Computed values

protonolysis reaction Nb(CH₃)₃Cl₂(g) + CH₃OH(g) → Nb(CH₃O)(CH₃)₂Cl₂(g) + CH₄(g) / ωB97X-D3(BJ) / Nb-O distance (new bond in the first product) 1.84 Å / Nb-O Mayer bond order (new bond in the first product) 1.10 / Hirshfeld charge on the Nb in the first product 0.80 e / H-C distance (new bond in the second product) 1.10 Å / H-C Mayer bond order (new bond in the second product) 1.00